formula	method	remark	result
cubic TiRu(110)/orthorhombic Si2CN4(100) interface	r2SCAN+rVV10 with HSE06 band edges	this method failed a lab check: a barrier's change between two metals on one substrate	n-type barrier height 2.96 eV; p-type barrier height 2.81 eV
Pbcn AlTaO4(001) on I-4 InPS4(100)	r2SCAN+rVV10 with HSE06 band edges	-	band offset VBM(AlTaO4) − VBM(InPS4) -1.60 eV; band offset CBM(AlTaO4) − CBM(InPS4) -0.0870 eV